crystal, space group, system, theory, remark, result
WSe2, -, "recoiling W atom, 2H polytype, bonded to 6 Se, 150-atom cell at 0 K, at r2SCAN+rVV10's lattice, kicked along [1 -0.71 -0.29 -0.73], 24° from pointing at a bonded neighbour, on a line that passes 1.0 Å from the Se atom 2.3 Å ahead, one trajectory after a recoil of 27.1 eV", PBEsol on r²SCAN geometries, not checked against measurements, E_stored (relaxed defect configuration) 8.12 eV
BN (boron nitride), "F4̄3m, #216", "struck N lattice atom, bonded to 4 B, 184-atom cell at 0 K, kicked along [0.75 0.4 1], 54° from pointing at a bonded neighbour, on a line that passes 0.9 Å from the N atom 2.4 Å ahead", r²SCAN molecular dynamics, not checked against measurements, total formation energy of the relaxed defects left by a recoil of 32.6 eV 14.64 eV; total formation energy of the relaxed defects left by a recoil of 35.7 eV 14.64 eV
MoS₂ (molybdenum disulphide), -, "struck Mo lattice atom, 2H polytype, bonded to 6 S, 150-atom cell at 0 K, at r2SCAN+rVV10's lattice, kicked about 3° off [10-10], 65° from pointing at a bonded neighbour, on a line that passes 1.4 Å from the Mo atom 2.8 Å ahead", r²SCAN molecular dynamics, "not checked against measurements; run without spin, though a magnetic state lies lower", total formation energy of the relaxed defects left by a recoil of 51.4 eV 9.20 eV
WS₂ (tungsten disulfide), -, "struck S lattice atom, 2H polytype, bonded to 3 W, 150-atom cell at 0 K, at r2SCAN+rVV10's lattice, kicked along [-1 0.04 0.96 0.42], 4° from pointing at a bonded neighbour, on a line that passes 0.2 Å from the W atom 2.4 Å ahead, one trajectory after a recoil of 17.2 eV", PBEsol on r²SCAN geometries, not checked against measurements, E_stored (relaxed defect configuration) 6.10 eV
MgO (magnesium oxide), "Fm3̄m, #225", "struck O lattice atom, bonded to 6 Mg, 184-atom cell at 0 K, kicked about 3° off [211], 33° from pointing at a bonded neighbour, on a line that passes 1.1 Å from the Mg atom 1.8 Å ahead, one trajectory after a recoil of 42.8 eV", PBEsol on r²SCAN geometries, not checked against measurements, E_stored (relaxed defect configuration) 9.35 eV
Si2N2O, -, "recoiling N atom, sinoite structure, axes c < b < a, bonded to 3 Si, 200-atom cell at 0 K, kicked along [0.71 -0.33 1], 32° from pointing at a bonded neighbour, on a line that passes 0.9 Å from the Si atom 1.4 Å ahead, one trajectory after a recoil of 29.7 eV", HSE06 on r²SCAN geometries, not checked against measurements, E_stored (relaxed defect configuration) 10.00 eV